Calculated properties

At the r²SCAN+rVV10 and r²SCAN level, Zn2SnSe4 [I-4] shows a maximum thickness-shear-mode (TSM) coupling coefficient k² of 1.0 %, a maximum effective transverse piezoelectric coefficient e_31,f of 0.19 C/m2 and a maximum energy harvesting figure of merit of 0.4 GPa.
At the r²SCAN+rVV10 and r²SCAN level, SrSiAs2 [I-42d] shows a maximum thickness-shear-mode (TSM) coupling coefficient k² of 26.6 %, a maximum effective transverse piezoelectric coefficient e_31,f of 2.11 C/m2 and a maximum energy harvesting figure of merit of 24.4 GPa.
At the DFT-r2SCAN level, LiMgAlH6 [P321] shows a maximum thickness-shear-mode (TSM) coupling coefficient k² of 0.1 %, a maximum effective transverse piezoelectric coefficient e_31,f of 0.11 C/m2 and a maximum energy harvesting figure of merit of 0.15 GPa.
At the DFT-r2SCAN level, ordered Mg0.5Zn0.5S [Pmn21] shows a maximum thickness-shear-mode (TSM) coupling coefficient k² of 3.7 %, a maximum effective transverse piezoelectric coefficient e_31,f of 0.40 C/m2 and a maximum energy harvesting figure of merit of 2.3 GPa.
At the DFT-r2SCAN level, half-Heusler TiPdSn [F-43m] shows a maximum thickness-shear-mode (TSM) coupling coefficient k² of 0.5 %, a maximum effective transverse piezoelectric coefficient e_31,f of 0.30 C/m2 and a maximum energy harvesting figure of merit of 0.36 GPa.
According to r²SCAN+rVV10 and r²SCAN, ZrSiTe4 [Cmc21] has a maximum thickness-shear-mode (TSM) coupling coefficient k² of 3.4 %, a maximum effective transverse piezoelectric coefficient e_31,f of 0.21 C/m2 and a maximum energy harvesting figure of merit of 0.36 GPa.
According to DFT-r2SCAN, Y3WO6(BO3) [P63] has a maximum thickness-shear-mode (TSM) coupling coefficient k² of 5.1 %, a maximum effective transverse piezoelectric coefficient e_31,f of 0.72 C/m2 and a maximum energy harvesting figure of merit of 3.8 GPa.
According to r²SCAN+U and HSE06, PdVO4 [I41md] has a maximum thickness-shear-mode (TSM) coupling coefficient k² of 0.3 %, a maximum effective transverse piezoelectric coefficient e_31,f of 0.53 C/m2 and a maximum energy harvesting figure of merit of 1.7 GPa.
At the r²SCAN+U and HSE06 level, SnVO4 [I41md] shows a maximum thickness-shear-mode (TSM) coupling coefficient k² of 2.6 %, a maximum effective transverse piezoelectric coefficient e_31,f of 3.01 C/m2 and a maximum energy harvesting figure of merit of 7.4 GPa.
At the r²SCAN and HSE06 level, Li2MnSnS4 [Pc] shows a maximum thickness-shear-mode (TSM) coupling coefficient k² of 3.6 %, a maximum effective transverse piezoelectric coefficient e_31,f of 0.29 C/m2 and a maximum energy harvesting figure of merit of 1.3 GPa.
According to DFT-r2SCAN, Cd2BeO3 [Cmc21] has a maximum thickness-shear-mode (TSM) coupling coefficient k² of 25.4 %, a maximum effective transverse piezoelectric coefficient e_31,f of 2.21 C/m2 and a maximum energy harvesting figure of merit of 33.0 GPa.
At the r²SCAN+rVV10 and r²SCAN level, BiTeI [P3m1] shows a maximum thickness-shear-mode (TSM) coupling coefficient k² of 2.0 %, a maximum effective transverse piezoelectric coefficient e_31,f of 0.46 C/m2 and a maximum energy harvesting figure of merit of 0.71 GPa.
At the DFT-r2SCAN level, wurtz-stannite Ag2ZnSiS4 shows a maximum thickness-shear-mode (TSM) coupling coefficient k² of 4.5 %, a maximum effective transverse piezoelectric coefficient e_31,f of 0.41 C/m2 and a maximum energy harvesting figure of merit of 2.4 GPa.
At the r²SCAN+rVV10 and r²SCAN level, Sr2SiSe4 [Ama2] shows a maximum thickness-shear-mode (TSM) coupling coefficient k² of 15.7 %, a maximum effective transverse piezoelectric coefficient e_31,f of 0.78 C/m2 and a maximum energy harvesting figure of merit of 6.2 GPa.
At the r²SCAN+rVV10 and r²SCAN level, ZnIn2Se2S2 [C2] shows a maximum thickness-shear-mode (TSM) coupling coefficient k² of 2.8 %, a maximum effective transverse piezoelectric coefficient e_31,f of 0.30 C/m2 and a maximum energy harvesting figure of merit of 1.0 GPa.
According to r²SCAN+rVV10 and r²SCAN, ordered AlSb0.5As0.5 [I-42d] has a maximum thickness-shear-mode (TSM) coupling coefficient k² of 0.1 %, a maximum effective transverse piezoelectric coefficient e_31,f of 0.08 C/m2 and a maximum energy harvesting figure of merit of 0.1 GPa.
According to r²SCAN+rVV10 and r²SCAN, Ba5OS4 [I4] has a maximum thickness-shear-mode (TSM) coupling coefficient k² of 0.7 %, a maximum effective transverse piezoelectric coefficient e_31,f of 0.15 C/m2 and a maximum energy harvesting figure of merit of 0.2 GPa.
According to DFT-r2SCAN, ordered GaSb0.5P0.5 [I-42d] has a maximum thickness-shear-mode (TSM) coupling coefficient k² of 0.8 %, a maximum effective transverse piezoelectric coefficient e_31,f of 0.23 C/m2 and a maximum energy harvesting figure of merit of 0.4 GPa.
At the r²SCAN and HSE06 level, SrCaCuO3 [Imm2] shows a maximum thickness-shear-mode (TSM) coupling coefficient k² of 1.3 %, a maximum effective transverse piezoelectric coefficient e_31,f of 0.51 C/m2 and a maximum energy harvesting figure of merit of 2.2 GPa.
According to r²SCAN+rVV10 and r²SCAN, BaAg2SnTeS3 [P1] has a maximum thickness-shear-mode (TSM) coupling coefficient k² of 13.1 %, a maximum effective transverse piezoelectric coefficient e_31,f of 0.99 C/m2 and a maximum energy harvesting figure of merit of 5.7 GPa.
At the DFT-r2SCAN level, SrAg2GeSe2S2 [C2] shows a maximum thickness-shear-mode (TSM) coupling coefficient k² of 5.7 %, a maximum effective transverse piezoelectric coefficient e_31,f of 0.56 C/m2 and a maximum energy harvesting figure of merit of 2.0 GPa.
According to DFT-r2SCAN, LaMgAl11O19 [P63mc] has a maximum thickness-shear-mode (TSM) coupling coefficient k² of 0.8 %, a maximum effective transverse piezoelectric coefficient e_31,f of 0.33 C/m2 and a maximum energy harvesting figure of merit of 0.96 GPa.
At the r²SCAN+U and HSE06 level, MgHfV2O6 [P1] shows a maximum thickness-shear-mode (TSM) coupling coefficient k² of 2.2 %, a maximum effective transverse piezoelectric coefficient e_31,f of 0.86 C/m2 and a maximum energy harvesting figure of merit of 6.1 GPa.
According to DFT-r2SCAN, AgCuIn2Sn2S8 [Imm2] has a maximum thickness-shear-mode (TSM) coupling coefficient k² of 0.7 %, a maximum effective transverse piezoelectric coefficient e_31,f of 0.16 C/m2 and a maximum energy harvesting figure of merit of 0.23 GPa.
At the r²SCAN+rVV10 and r²SCAN level, CdBe4Te5 [I-4m2] shows a maximum thickness-shear-mode (TSM) coupling coefficient k² of 0.3 %, a maximum effective transverse piezoelectric coefficient e_31,f of 0.13 C/m2 and a maximum energy harvesting figure of merit of 0.2 GPa.
According to DFT-r2SCAN, Pb3Zn3WO6(PO4)2 [P321] has a maximum thickness-shear-mode (TSM) coupling coefficient k² of 5.1 %, a maximum effective transverse piezoelectric coefficient e_31,f of 0.89 C/m2 and a maximum energy harvesting figure of merit of 3.7 GPa.
According to DFT-r2SCAN, La6MgSn2S14 [P3] has a maximum thickness-shear-mode (TSM) coupling coefficient k² of 14.7 %, a maximum effective transverse piezoelectric coefficient e_31,f of 1.34 C/m2 and a maximum energy harvesting figure of merit of 8.1 GPa.
According to r²SCAN+U and HSE06, SrLaVO4 [I4mm] has a maximum thickness-shear-mode (TSM) coupling coefficient k² of 1.4 %, a maximum effective transverse piezoelectric coefficient e_31,f of 0.63 C/m2 and a maximum energy harvesting figure of merit of 1.7 GPa.
According to DFT-r2SCAN, Rb3Ta(O2)4 [I-42m] has a maximum thickness-shear-mode (TSM) coupling coefficient k² of 5.2 %, a maximum effective transverse piezoelectric coefficient e_31,f of 0.45 C/m2 and a maximum energy harvesting figure of merit of 2.3 GPa.
According to DFT-r2SCAN, Ti3SnO8 [P2] has a maximum thickness-shear-mode (TSM) coupling coefficient k² of 8.3 %, a maximum effective transverse piezoelectric coefficient e_31,f of 1.97 C/m2 and a maximum energy harvesting figure of merit of 9.2 GPa.
At the DFT-r2SCAN level, Al2GeS [I-42d] shows a maximum thickness-shear-mode (TSM) coupling coefficient k² of 0.9 %, a maximum effective transverse piezoelectric coefficient e_31,f of 0.21 C/m2 and a maximum energy harvesting figure of merit of 0.4 GPa.
According to DFT-r2SCAN, rhombohedral Ca3SiO5 [R3m] has a maximum thickness-shear-mode (TSM) coupling coefficient k² of 3.7 %, a maximum effective transverse piezoelectric coefficient e_31,f of 0.55 C/m2 and a maximum energy harvesting figure of merit of 3.1 GPa.